First-principles data

* NbVN2 (P-6, #174), biaxial ε∥ = -3%, (0001) plane: PBEsol strain normal to the (0001) plane 1.124 %
* calcite-type ScBO3 (R-3c), +2.4% biaxial strain in the (0001) plane: PBE strain normal to the (0001) plane -2.380 %
* Li7NbO6 (R3, #146), biaxial ε∥ = -1%, (0001) plane: PBEsol strain normal to the (0001) plane 0.724 %
* ordered Mg0.5Zn0.5O (P3m1, #156), biaxial ε∥ = -3%, (0001) plane: LDA strain normal to the (0001) plane 3.227 %